amorphous SiO2 with 4.1 OH per nm², reaction C2H5O* → C2H4 + OH* at a full inhibitor layer of ethanol (bound by EtOH + OH* → C2H5O* + H2O; 3.4 per nm²), 1.45 nm² cell by transition-state theory on ωB97M-V//r2SCAN+rVV10 (remark: r2SCAN+rVV10 missed its lab check on layers' densities and losses; one patch of a glass that a learned potential made; the slab has a lower form; with estimated vibrations) → log10(net TOF / s⁻¹) at 150 °C, without competing reactions -18.0, log10(net TOF / s⁻¹) at 250 °C, without competing reactions -12.1, log10(net TOF / s⁻¹) at 350 °C, without competing reactions -8.1, log10(net TOF / s⁻¹) at 450 °C, without competing reactions -5.3